DFT results

GGA-PBEsol gives rock-salt potassium iodide a lattice constant a of 7.015 Å, a density of 3.195 g/cm³, a mean distance to the nearest neighbour of 3.507 Å, a shortest distance from K to its first shell of neighbours of 3.507 Å and a longest distance from K to its first shell of neighbours of 3.507 Å. Measurements on KI (Fm-3m) find a = 7.05 Å (298 K) and a density of 3.12 g/cm³ (NaCl type).

rev-vdW-DF2 gives Cd2Si2S3Te3 in #12 a lattice constant a of 18.73 Å, a lattice constant b of 3.824 Å, a lattice constant c of 7.044 Å, a density of 5.327 g/cm³, a mean distance to the nearest neighbour of 2.504 Å and a β of the conventional cell of 110.1 °.

GGA-PBEsol predicts that K4Ag2AsBi in Amm2 (+1.5% biaxial strain in the (001) plane) has a lattice constant a of 6.229 Å, a lattice constant b of 10.44 Å, a lattice constant c of 7.994 Å, a density of 4.190 g/cm³, a mean distance to the nearest neighbour of 3.030 Å and a shortest distance from Ag to its first shell of neighbours of 2.520 Å.

rev-vdW-DF2 gives Ge2Al2Te5 in #164 (-1.2% biaxial strain in the (0001) plane) a lattice constant a of 4.055 Å, a lattice constant c of 17.01 Å, a density of 5.739 g/cm³, a mean distance to the nearest neighbour of 2.848 Å, a shortest distance from Te to its first shell of neighbours of 2.719 Å and a longest distance from Te to its first shell of neighbours of 2.988 Å.

GGA-PBEsol gives Sc2Ga2AlN5 in R-3m a lattice constant a of 3.054 Å, a lattice constant c of 36.83 Å, a density of 5.465 g/cm³ and a mean distance to the nearest neighbour of 2.129 Å.

r²SCAN predicts that GaAl2Sb2As in #44 (+0.5% biaxial strain in the (001) plane) has a lattice constant a of 4.276 Å, a lattice constant b of 12.80 Å, a lattice constant c of 5.968 Å, a density of 4.493 g/cm³, a mean distance to the nearest neighbour of 2.540 Å and a shortest distance from Ga to its first shell of neighbours of 2.533 Å.

GGA-PBE predicts that Cd3ZnTe2Se2 in #35 has a lattice constant a of 8.886 Å, a lattice constant b of 8.944 Å, a lattice constant c of 6.285 Å, a density of 5.424 g/cm³, a mean distance to the nearest neighbour of 2.636 Å and a shortest distance from Se to its first shell of neighbours of 2.531 Å.

GGA-PBEsol gives Ni8GeSi3 in Imm2 (at 2 GPa) a lattice constant a of 3.885 Å, a lattice constant b of 9.844 Å, a lattice constant c of 6.736 Å, a density of 8.076 g/cm³, a mean distance to the nearest neighbour of 2.305 Å and a shortest distance from Ni to its first shell of neighbours of 2.215 Å.

r²SCAN gives BeZnSTe in #8 (-0.8% biaxial strain in the (001) plane) a lattice constant a of 12.59 Å, a lattice constant b of 3.871 Å, a lattice constant c of 6.863 Å, a density of 4.713 g/cm³, a mean distance to the nearest neighbour of 2.260 Å and a shortest distance from S to its first shell of neighbours of 2.113 Å.

GGA-PBEsol predicts that TiWO5 in #31 has a lattice constant a of 3.779 Å, a lattice constant b of 3.865 Å, a lattice constant c of 12.53 Å, a density of 5.659 g/cm³ and a mean distance to the nearest neighbour of 1.803 Å.

GGA-PBEsol predicts that HfSiO4 in Cmmm (at 3 GPa) (remark: doubtful) has a lattice constant a of 6.341 Å, a lattice constant b of 6.500 Å and a mean distance from the Hf site to its 6 nearest neighbours of 2.053 Å.

r²SCAN predicts that Sc2CO in R-3m (-0.8% biaxial strain in the (0001) plane) has a lattice constant a of 3.217 Å, a lattice constant c of 15.94 Å, a density of 4.112 g/cm³, a mean distance to the nearest neighbour of 2.267 Å, a shortest distance from O to its first shell of neighbours of 2.317 Å and a longest distance from O to its first shell of neighbours of 2.317 Å.